An O atom (bonded to 1 In and 2 Zn at 1.86 to 2.00 Å) in amorphous InGaZnO4 of low density (4.75 g/cm³) (defect-free, quenched sample 6) was studied in LAK on r²SCAN geometries (remark: such values missed their lab check; a learned potential made the glass), where its ¹⁷O quadrupole coupling constant (C_Q) equals 4.29 MHz.